At the DFT-r2SCAN level, ZrSi2 in Cmcm (C49 structure, axes c < a < b, in tension along [100], other stresses relaxed) (remark: past the first instability in r2SCAN) shows a separation of the neighboring silicon atoms pulled apart most under tensile loading to 25% strain of 2.894 Å.